DFT results

compound; system; theory; remark; no. of mobile electrons per dopant atom
Ga:CdSe in the wurtzite (P6₃mc) structure at [Ga] = 4.9×10²⁰ cm⁻³, i.e. 2.78% of the Cd sites; neutral dopants in a periodic supercell, lattice constants fixed at the undoped r2SCAN+rVV10 values, without SOC; r2SCAN; not checked against measurements; 1
Sb-doped Zn2SnO4 (P4122) with 6.25% of the Sn sites substituted (7.7×10²⁰ cm⁻³); periodic charge-neutral doping, pristine r2SCAN lattice constants, SOC not included; TASK on r2SCAN geometries; not checked against measurements; 1
wurtzite CdS (P63mc) with Ga on 1.39% of the Cd sites (2.8×10²⁰ cm⁻³); periodic array of neutral dopants, at the undoped r2SCAN+rVV10 lattice, no spin-orbit coupling; LAK on r2SCAN geometries; not checked against measurements; 1
Zn2SnO4 (P4122) doped with 1.5×10^21 cm^-3 Zr on Zn sites (6.25% substitution); ordered neutral dopants, site CN = 6 (O neighbors), undoped-host lattice (r2SCAN), site sym. 2, w/o SOC; HSE06 on r2SCAN geometries; "not checked against measurements; another form is close in energy, and other methods may prefer it"; 2
F-43m ZnSe host with bromine incorporated at 1.56% of the selenium lattice positions (3.4×10²⁰ cm⁻³); periodic charge-neutral doping, pristine r2SCAN lattice constants, SOC not included; TASK on r2SCAN geometries; not checked against measurements; 1
InN (P63mc) with O on 6.25% of the N sites (2.0×10²¹ cm⁻³); periodic array of neutral dopants, at the undoped r2SCAN lattice, no spin-orbit coupling; LAK on r2SCAN geometries; not checked against measurements; 1
cubic BN (F-43m) with Si on 1.56% of the B sites (1.3×10²¹ cm⁻³); periodic array of neutral dopants, at the undoped r2SCAN lattice, no spin-orbit coupling; r2SCAN; not checked against measurements; 1
anatase TiO2 (I41/amd) doped with Ta on 6.25% of the Ti sites (1.8×10²¹ cm⁻³); periodic charge-neutral doping, pristine r2SCAN lattice constants, SOC not included; LAK on r2SCAN geometries; not checked against measurements; 1
Cl:CdS in the wurtzite (P6₃mc) structure at [Cl] = 2.8×10²⁰ cm⁻³, i.e. 1.39% of the S sites; neutral dopants in a periodic supercell, lattice constants fixed at the undoped r2SCAN+rVV10 values, without SOC; TASK on r2SCAN geometries; not checked against measurements; 1